| Formula | Space group | Functional | Density of states within about 0.2 eV of the Fermi level [states/eV per atom] |
|---|---|---|---|
| Pd5AgSe | P4/mmm | HISS | 0.332 |
| Cd₃GeTe₄ | #221 | r²SCAN | 0.264 |